compound, system, theory, Wiberg bond order between the central Ti and the leaving O, central Ti atomic charge (IAO) [e], IAO partial charge of the leaving oxygen atom [e]
the second intermediate in the aqueous cleavage of the Ti-O bond of Ti(OH)3-OTi(OH)3 (a cluster model of TiO2) by acetic acid, "3 further explicit waters, etchant at 1 mol/L, a path on which the metal first binds the new group; at this point: with the bond whole and a new group other than water on the metal", ωB97M-V/SMD//B3LYP-D4, 0.45, 1.49, -0.82